We ran GGA-PBEsol on PbMgSeTe [P63mc] and found that its ΔEf is -0.6 eV/atom.
When ZnAsP [#160] is calculated with RPA@r2SCAN (remark: doubtful: it includes the strain energy of another functional's geometry), the ΔEf is 0.2 eV/atom.
When LaRuAl₃ [#221] is calculated with revTPSS (remark: doubtful: it includes the strain energy of another functional's geometry), the ΔEf is -0.4 eV/atom.
When BaGaBi [#156] is calculated with HSE, the ΔEf is -0.7 eV/atom.
We ran AM05 on Cs₂PdBi₂ [#63] (remark: doubtful: it includes the strain energy of another functional's geometry) and found that its ΔEf is -0.5 eV/atom.
When In2S [R-3m] is calculated with r²SCAN, the ΔEf is -0.4 eV/atom.
When ordered Hf₂Zr₀.₅Ti₀.₅N [#65] (1 + 1 superlattice) is calculated with LDA, the ΔEf is -1.1 eV/atom.
When BaPtGaSnGe [#39] (1 + 1 superlattice) is calculated with MACE-MPA-0 (machine-learned potential), the ΔEf is -0.7 eV/atom.
We ran GGA-PBEsol on Nb₃Ti₂Mo₂ [#166] and found that its ΔEf is -0.1 eV/atom.
When TaIr₅ [#65] is calculated with vdW-DF (remark: doubtful: it includes the strain energy of another functional's geometry), the ΔEf is -0.4 eV/atom.
We ran SevenNet-l3i5 (machine-learned potential) on AgHgAl₂O₄ [#187] and found that its ΔEf is -1.9 eV/atom.
We ran PET-OMat-S (machine-learned potential) on Rb₂Pt₃Se₂S₂ [#42] (1 + 1 superlattice) and found that its ΔEf is -0.7 eV/atom.
We ran MACE-MPA-0 (machine-learned potential) on LiAgP2 [Cc] (remark: doubtful) and found that its ΔEf is -0.2 eV/atom.
We ran PET-OMAD-S (machine-learned potential) on Mo₂SiP [#26] (1 + 1 superlattice) and found that its ΔEf is -0.5 eV/atom.
When MnPd₂Pt₂Ni₃ [#107] (1 + 1 superlattice) is calculated with GGA-PBEsol, the ΔEf is -0.1 eV/atom.
When Sc₆In₂CN [#123] (1 + 1 superlattice) is calculated with r²SCAN, the ΔEf is -1.1 eV/atom.
When PdNi3Ge2 [P4mm] is calculated with RPA@r2SCAN, the ΔEf is -0.3 eV/atom.
When Y₃ZrIr₄ [#123] is calculated with MS0 (remark: doubtful: it includes the strain energy of another functional's geometry), the ΔEf is -0.8 eV/atom.
When Zn4SeTe3 [R3m] is calculated with r²SCAN (remark: doubtful: it includes the strain energy of another functional's geometry), the ΔEf is -0.6 eV/atom.
We ran GGA-PBEsol on Zr₂CuAs₂ [#194] and found that its ΔEf is -0.9 eV/atom.
When KAuAl₂O₄ [#164] (2 + 2 superlattice) is calculated with MACE-MPA-0 (machine-learned potential), the ΔEf is -2.1 eV/atom.
We ran GGA-PBEsol on Hf6GeBi2 [P-6] and found that its ΔEf is -0.3 eV/atom.
When VPd₂ [#71] is calculated with GGA-PBEsol, the ΔEf is -0.3 eV/atom.
When Ag2SnAsP [P2/m] (1 + 1 superlattice) is calculated with OFR2 (remark: doubtful: it includes the strain energy of another functional's geometry), the ΔEf is 0.1 eV/atom.